DFT results

Formula	Symmetry	Theory	Remark	Result	observed
BaGaO$_{5}$Ru	C2/c, #15	r²SCAN	-	max. atomic moment 1.38 Bohr magnetons; saturation magnetic polarisation J$_{s}$ 0.00 T; energy gain of the FM state over the most stable alternative spin configuration -139.7 meV per magnetic atom	-
CsNaS	P4/nmm, #129	DD-r2SCANH with spin-orbit coupling	-	E$_{g}$^dir − E$_{g}$ (DD-r2SCANH) 0.11 eV	-
ClF$_{2}$Na	C2/m, #12	r²SCAN	-	volume 16.1 Å^3/atom	-
B$_{4}$CTa$_{2}$V	P6$_{3}$/mmc, #194	r²SCAN	the magnetic order is undecided	net magnetic moment μ 0.00 μB per atom	-
Ba$_{2}$BiInS$_{5}$	Cmc2$_{1}$, #36	r²SCAN	-	calculated E$_{g}$^dir 2.25 eV	-
Si$_{2}$SnTa$_{5}$	Fmmm, #69	r²SCAN	-	formation enthalpy -0.42 eV per atom	-
AgSbO$_{3}$ (silver antimonate)	C2/m, #12	r²SCAN	-	formation energy with respect to competing phases 13 meV per atom	-
BaTiO$_{3}$ (BTO)	Cmc2$_{1}$, #36	r²SCAN	-	crystal density 5.95 g/cc; crystal binding energy relative to isolated atoms 6.46 eV per atom	BaTiO3 (perovskite, P4mm): density = 6 g/cm³ (approximate)
BeNa$_{2}$Si	Cmcm, #63	r²SCAN	-	formation enthalpy 0.04 eV per atom	-
ErAl3C3	Pnma	r²SCAN	4f moments left out	net magnetic moment μ 0.00 μB per atom	-
CsInI4	P6222	PBE	-	formation enthalpy -0.92 eV per atom	-
AuAlS2	P63/mmc	r²SCAN	-	volume 19.4 Å^3/atom	-
LiSrSb	P63/mmc	r2SCAN+rVV10	-	net magnetic moment μ 0.00 μB per atom	-
Heusler GaRu$_{2}$Ta	Fm$\bar{3}$m, #225	r²SCAN	-	volume 14.5 Å^3/atom	-
LaAlGe (lanthanum aluminum germanide)	P4$_{2}$mc, #105	r²SCAN	-	crystal density 5.61 g/cc; formation energy with respect to competing phases 9 meV per atom; crystal binding energy relative to isolated atoms 4.59 eV per atom; total density of states (TDOS) at E$_{F}$ 0.16 per eV per atom	-
BaCl$_{4}$Cs$_{2}$	Pnma, #62	r2SCAN+rVV10	-	volume 37.9 Å^3/atom	-
B$_{2}$Rh$_{3}$Sc	P6/mmm, #191	PBE	-	volume 12.7 Å^3/atom	-
Ca2B2O5	P-1	r²SCAN	-	net magnetic moment μ 0.00 μB per atom	-
Ba$_{3}$Cl$_{2}$Lu$_{2}$O$_{5}$	I4/mmm, #139	r²SCAN	-	net magnetic moment μ 0.00 μB per atom	-
pilsenite (Bi$_{4}$Te$_{3}$)	-	r2SCAN+D4	-	crystal density 8.03 g/cc; formation energy with respect to competing phases 15 meV per atom; total density of states (TDOS) at E$_{F}$ 0.01 per eV per atom	density = 8.45 g/cm³ (pilsenite)
ThSnPo	P4/nmm	r2SCAN+rVV10	-	calculated energy band gap 0.00 eV	-
CrFe$_{3}$O$_{6}$	Cm, #8	r²SCAN	-	volume 10.8 Å^3/atom	-
MoNaO$_{4}$Ti	P2/m, #10	r2SCAN+U	-	max. atomic moment 1.72 Bohr magnetons; saturation magnetic polarisation J$_{s}$ 0.00 T; energy gain of the FM state over the most stable alternative spin configuration -141 meV per magnetic atom	-
Li2CoTcO4	C2	r2SCAN+U	-	max. atomic moment 2.56 Bohr magnetons; saturation magnetic polarisation J$_{s}$ 0.47 T	-
BO$_{4}$RbSi	P31c, #159	PBE	-	net magnetic moment μ 0.00 μB per atom	-
CaYbZn2In2	P-3m1	r²SCAN	-	net magnetic moment μ 0.00 μB per atom	-
Ba$_{2}$Co$_{2}$O$_{5}$	Ama2, #40	r2SCAN+U	-	net magnetic moment μ 0.00 μB per atom	-
EuLaO$_{2}$Se	Cmcm, #63	PBEsol	-	Hubbard-I f-to-conduction-band excitation energy 8.1 eV	-
LiVS2	P-3m1	r2SCAN+rVV10	-	formation enthalpy -1.38 eV per atom	-
In$_{4}$Rh$_{2}$Sc$_{5}$	Pbam, #55	r²SCAN	-	net magnetic moment μ 0.00 μB per atom	-
CaMnTc2O6	R3	HSE06	-	calculated energy band gap 2.55 eV	-
scheelite-type sodium periodate	I4$_{1}$/a, #88	r²SCAN	-	crystal density 4.25 g/cc; formation energy with respect to competing phases 111 meV per atom; crystal binding energy relative to isolated atoms 2.97 eV per atom	density = 4174 kg/m³, or 4.174 g/cm³ (tetragonal, 298 K)